Compound	Symmetry	Case	Method	Remark	Magnetic moment [μB/atom]
Fe3Cu5	P2/m	at 8 GPa	DFT-PBEsol	doubtful	0.0
orthorhombic Ti₂Au₃	Cmcm	-	DFT-HSE06	-	0.4